Compound	System	Functional	Remark	Total lanthanum spin population [electrons]	Total manganese spin population [electrons]	Total oxygen spin population [electrons]
A-type lanthanum(III) oxide	Mn_La defect, +1 charge state, S = 3/2, symmetry close to Cs	PBEsol on HSE06 geometries	this charge is never the stable one	0.06	2.53	0.41